Computed values

When tetragonal iridium nickel phosphide IrNiP (space group P4/nmm) is calculated with TM, the enthalpy of formation is -0.47 eV/atom.

When trigonal ordered Ga0.75Al0.25Se0.625S0.375 (space group P3m1) (at 4 GPa) is calculated with rev-vdW-DF2, the mean atomic volume is 21.6 Å3/atom.